Calculated properties

Calculations on a C atom (bonded to 3 H and N; one of 8 alike) of intact adsorbed Sn(NMe2)4 on clean Cu(111) (0.67 nm⁻² coverage) with r²SCAN on r²SCAN+rVV10 geometries (remark: partly dissociated, with a bond stretched by over 18%; at best metastable, as a reacted form is lower) yield a ground-state partial charge on C from Bader analysis of 0.38 e and an initial-state C 1s CLS range over like atoms (max − min) of 0.23 eV.